First-principles data

1. clean InSb(110), reaction Al(CH3)3(g) → Al(CH3)2* + CH3* (dissociative adsorption; Al(CH3)2 goes to the Sb atom and CH3 to the In atom) at two bonded surface atoms (bare In and bare Sb), 1.80 nm² cell: r2SCAN+rVV10 Bader charge of the reacting Sb atom at the transition state -1.02 e, Bader charge of the reacting In atom at the transition state 0.70 e, Bader charge of the reacting Al atom at the transition state 2.23 e, Bader charge of the reacting C atom at the transition state -0.43 e